First-principles data

formula  space group  method  remark  result
Fr2ThI6  P-3m1  HISS  doubtful  hole effective mass (harmonic mean over directions) 1.151 mₑ
SrLa2Rh9  R-3m, #166  r2SCAN+D3(BJ)-ATM+SOC  -  DOS within ~0.4 eV of E_F 0.963 states/eV per atom